{"compound": "ruthenium (10-11) surface with adsorbed Al(CH3)", "system": "0.93 nm² surface supercell", "method": "rev-vdW-DF2", "remark": "not checked against measurements", "mean formation energy per adsorbate (1.1 per nm², against Al(s), CH4(g) and H2(g)) [eV]": -1.50, "mean formation energy per adsorbate (2.2 per nm², against Al(s), CH4(g) and H2(g)) [eV]": -1.53, "mean formation energy per adsorbate (5.4 per nm², against Al(s), CH4(g) and H2(g)) [eV]": -1.52, "mean formation energy per adsorbate (6.5 per nm², against Al(s), CH4(g) and H2(g)) [eV]": -1.49, "mean formation energy per adsorbate (7.6 per nm², against Al(s), CH4(g) and H2(g)) [eV]": -1.42, "mean formation energy per adsorbate (8.6 per nm², against Al(s), CH4(g) and H2(g)) [eV]": -1.35}
{"compound": "overlayer of SiH on Si-terminated C54-phase TiSi2(111)", "system": "1.36 nm² surface supercell", "method": "r²SCAN+rVV10//rev-vdW-DF2", "remark": "not checked against measurements; the surface itself rearranges; lies above a mixture of thinner and denser layers in rev-vdW-DF2", "mean formation energy per adsorbate (2.2 per nm², against SiH4(g) and H2(g)) [eV]": -0.27}